a-InGaZnO4 (cooling rate 3 K/ps), O atom (neighbours Ga at 1.79 Å (which has 4 O), Ga at 1.84 Å (4 O), In at 2.23 Å (6 O)), defect-free quenched configuration #5, spectral broadening 1 eV, measured ZnO peak used as the energy calibration standard by r2SCAN with half a core hole (remark: such values missed their lab check; a learned potential made the glass) → O K-edge onset energy (σ = 0.25 Mb) 532.17 eV, O K-edge XAS intensity-weighted average energy (IWAE, 528–548 eV) 539.26 eV, energy of the 1st of 3 peaks in the oxygen K-edge X-ray absorption spectrum 534.1 eV, O K-edge XAS peak position (peak 2 of 3) 538.9 eV, position of the 3rd of 3 oxygen K-edge X-ray absorption peaks 545.7 eV
amorphous Ga-Zn oxide (Ga:Zn = 1:2), O atom (neighbours Zn at 1.93 Å (which has 4 O), Zn at 1.95 Å (4 O), Zn at 2.00 Å (4 O), Zn at 2.13 Å (4 O)), defect-free, quenched sample 1, 1 eV broadening, energy scale calibrated to ZnO's measured peak by r2SCAN with half a core hole (remark: such values missed their lab check; a learned potential made the glass) → O K-edge onset energy (σ = 0.25 Mb) 531.92 eV, O K-edge XAS intensity-weighted average energy (IWAE, 528–548 eV) 538.65 eV, energy of the 1st of 3 peaks in the oxygen K-edge X-ray absorption spectrum 535.2 eV, O K-edge XAS peak position (peak 2 of 3) 537.0 eV, position of the 3rd of 3 oxygen K-edge X-ray absorption peaks 542.0 eV
non-crystalline In–Ga–Zn oxide with [In]:[Ga]:[Zn] = 3:2:1, O atom (neighbours Zn at 1.93 Å (which has 4 O), Zn at 1.96 Å (5 O), Zn at 1.97 Å (4 O), In at 2.08 Å (5 O)), defect-free quenched configuration #3, spectral broadening 1 eV, measured ZnO peak used as the energy calibration standard by LAK with a full core hole on r2SCAN geometries (remark: such values missed their lab check; a learned potential made the glass) → O K-edge onset energy (σ = 0.25 Mb) 532.40 eV, O K-edge XAS intensity-weighted average energy (IWAE, 528–548 eV) 538.62 eV, energy of the 1st of 3 peaks in the oxygen K-edge X-ray absorption spectrum 535.8 eV, O K-edge XAS peak position (peak 2 of 3) 539.4 eV, position of the 3rd of 3 oxygen K-edge X-ray absorption peaks 546.9 eV